* hexagonal V₃C₂P (P6₃/mmc): r2SCAN bulk modulus 254 GPa
* monoclinic CoPt₃O₆ (P2₁/m), elements: metals: r2SCAN energy of the cheapest swap of two unlike atoms 0.06 eV
* rhombohedral C₇N (R3m): r2SCAN density 2.31 g/cm³, energy above competing phases 149 meV/atom, cohesive energy 7.11 eV/atom, states at Fermi level 0.22 per eV per atom
* orthorhombic Cs₃InSbAs(010) (Ima2): r2SCAN+rVV10 surface energy 0.18 J/m²
* hexagonal Ti₅Si₃(0001) (P6₃/mcm): r2SCAN work function 3.18 eV [measured: Ti5Si3 (P63/mcm): work function = 3.71 eV]
* monoclinic La₂YTa₂NbO₁₂ (C2/c): HSEsol net magnetic moment 0.00 μB per atom
* orthorhombic In₂GeS(010) (Pna2₁): r2SCAN surface energy 0.46 J/m²
* monoclinic CuGaTeS (Cc): r2SCAN computed band gap 0.92 eV